DFT results

| formula | symmetry | case | functional | result |
|---|---|---|---|---|
| Nb2S3Se | - | sheet | PBE | mean NN distance 2.499 Å; thickness between the outermost atoms 3.291 Å; cell parameter a 3.378 Å; unit-cell parameter b 5.852 Å; average Nb-site bond length (6 nearest neighbors) 2.516 Å |
| orthorhombic La2TiO5 | - | (010) in-plane biaxial strain of +2%, no out-of-plane cell relaxation | r2SCAN | mean NN distance 2.091 Å; shortest center-to-vertex distance in the Ti coordination polyhedron 1.792 Å; longest center-to-vertex distance in the Ti coordination polyhedron 2.036 Å |
| Rh2O3 | R-3c | +3% biaxial strain in the (0001) plane, other dimensions held | PBE | mean NN distance 2.103 Å; shortest center-to-vertex distance in the O coordination polyhedron 2.103 Å; longest center-to-vertex distance in the O coordination polyhedron 2.112 Å |
| NbMo | R-3m | fixed WMo cell | PBE | mean NN distance 2.727 Å; average Nb-site bond length (12 nearest neighbors) 2.863 Å |
| Fe3Co2Ni | Cmmm | -1.5% [010] uniaxial strain, lateral dimensions fixed | PBE | mean NN distance 2.438 Å; shortest center-to-vertex distance in the Co coordination polyhedron 2.424 Å; longest center-to-vertex distance in the Co coordination polyhedron 3.022 Å |
| YScGa2N4 | P2/m | on the lattice of YScAl2N4 | LDA | mean NN distance 2.136 Å; average Ga-site bond length (6 nearest neighbors) 2.127 Å |
| In2GaPAs2 | Imm2 | +1.5% biaxial strain in the (100) plane, other dimensions held | PBE | mean NN distance 2.578 Å; shortest center-to-vertex distance in the As coordination polyhedron 2.553 Å; longest center-to-vertex distance in the As coordination polyhedron 2.676 Å |
| ordered CaTi0.5Zr0.5O3 | P4/mmm | fixed Pb2TiZrO6 cell | r2SCAN | mean NN distance 2.160 Å; average Ca-site bond length (12 nearest neighbors) 2.865 Å |
| ordered Hf0.5Ti0.5AsBr | - | two-dimensional (2D) nanosheet, both in-plane lattice constants changed by +2% | PBE | mean NN distance 2.623 Å; thickness between the outermost atoms 3.188 Å; shortest center-to-vertex distance in the Hf coordination polyhedron 2.613 Å; longest center-to-vertex distance in the Hf coordination polyhedron 2.849 Å |
| 2H-SnS2 | P-3m1 | -3% [11-20] uniaxial strain, lateral dimensions fixed | PBE+D3(BJ) | mean NN distance 2.558 Å; shortest center-to-vertex distance in the Sn coordination polyhedron 2.558 Å; longest center-to-vertex distance in the Sn coordination polyhedron 2.590 Å |
| ordered Mg0.5Hg0.5S | R3m | (0001) in-plane biaxial strain of +3%, no out-of-plane cell relaxation | r2SCAN | mean NN distance 2.524 Å; shortest center-to-vertex distance in the Hg coordination polyhedron 2.600 Å; longest center-to-vertex distance in the Hg coordination polyhedron 2.607 Å |
| Ga3Sc2AlPN5 | P3 | (11-20) in-plane biaxial strain of +4.5%, no out-of-plane cell relaxation | PBEsol | mean NN distance 2.040 Å; shortest center-to-vertex distance in the P coordination polyhedron 2.389 Å; longest center-to-vertex distance in the P coordination polyhedron 2.795 Å |
| CoPtNi2Si4 | Pm | +1.6% [100] uniaxial strain, lateral dimensions fixed | PBE | mean NN distance 2.323 Å; shortest center-to-vertex distance in the Pt coordination polyhedron 2.381 Å; longest center-to-vertex distance in the Pt coordination polyhedron 2.822 Å |
| Ca2Si | Pnma | fixed Sr2Si cell | PBEsol | mean NN distance 3.133 Å; average first-shell bond length around the Ca site 3.212 Å |
| Pt2OTe | - | sheet | LDA | mean NN distance 2.342 Å; thickness between the outermost atoms 3.937 Å; cell parameter a 3.468 Å; average O-site bond length (3 nearest neighbors) 2.098 Å |
| BiS2 | C2/m | (001) in-plane biaxial strain of +2%, no out-of-plane cell relaxation | PBE+D3(BJ) | mean NN distance 2.457 Å; shortest center-to-vertex distance in the S coordination polyhedron 2.061 Å; longest center-to-vertex distance in the S coordination polyhedron 2.853 Å |
| Co2Si-type Ni2Ge | - | (001) in-plane biaxial strain of -2.25%, no out-of-plane cell relaxation | PBE | mean NN distance 2.358 Å; shortest center-to-vertex distance in the Ni coordination polyhedron 2.345 Å; longest center-to-vertex distance in the Ni coordination polyhedron 2.749 Å |
| CoCu3Al8 | C2 | (001) in-plane biaxial strain of +1.5%, no out-of-plane cell relaxation | PBEsol | mean NN distance 2.469 Å; shortest center-to-vertex distance in the Al coordination polyhedron 2.467 Å; longest center-to-vertex distance in the Al coordination polyhedron 3.211 Å |
| AlPN2 | P-6m2 | fixed AlBN2 cell | PBE+D3(BJ) | mean NN distance 1.656 Å; average P-site bond length (3 nearest neighbors) 1.656 Å |
| ordered As2S1.5Te1.5 | C2/m | fixed Sb4S3Te3 cell | PBE+D3(BJ) | mean NN distance 2.644 Å; average first-shell bond length around the As site 2.737 Å |
| CsPbI3 | Pm-3m | on the lattice of CsPbBr3 | PBEsol | mean NN distance 3.176 Å; average I-site bond length (2 nearest neighbors) 2.933 Å |
| RuCo3Ge2Si2 | Cm | (001) in-plane biaxial strain of -3%, no out-of-plane cell relaxation | PBEsol | mean NN distance 2.291 Å; shortest center-to-vertex distance in the Ge coordination polyhedron 2.278 Å; longest center-to-vertex distance in the Ge coordination polyhedron 2.854 Å |
| MgFeO3 | R-3 | (0001) in-plane biaxial strain of +4.5%, no out-of-plane cell relaxation | PBE | mean NN distance 1.960 Å; shortest center-to-vertex distance in the O coordination polyhedron 1.925 Å; longest center-to-vertex distance in the O coordination polyhedron 2.273 Å |
| Bi2Te3 | - | two-dimensional (2D) nanosheet | PBE | mean NN distance 3.123 Å; thickness between the outermost atoms 7.566 Å; cell parameter a 4.431 Å; average Bi-site bond length (6 nearest neighbors) 3.185 Å |